Simulation summary

* Cu2Mg3As2Te (space group #123), substitutional bromine impurity at the tellurium site, 1/4 substitution: PBEsol substitution energy -0.59 eV